DFT results

## RbVWBr6 (P-6m2)
r2SCAN+U+rVV10 results
calculated band gap: 2.72 eV

## BN (R3m)
DD-r2SCANH results
calculated band gap: 8.03 eV
measured: BN (phase not stated): band gap = 6.4 eV (300 K, indirect)

## Ba2AuN (P6_3/mmc)
HSE06 hybrid DFT results
calculated band gap: 1.15 eV

## CsGeIO6 (P312)
HSE06 hybrid DFT results
calculated band gap: 4.59 eV

## rhombohedral BiAlO3 (R3c)
HSE06 hybrid DFT results
calculated band gap: 4.08 eV

## Tl2Lu3AsSe4 (R-3m)
HSE06 hybrid DFT results
calculated band gap: 0.89 eV

## AcNbO4 (Cmc21)
PBE0 results
calculated band gap: 5.15 eV

## SmBeHS2 (P6_3mc)
r2SCAN meta-GGA results
remark: 4f levels left out
calculated band gap: 3.13 eV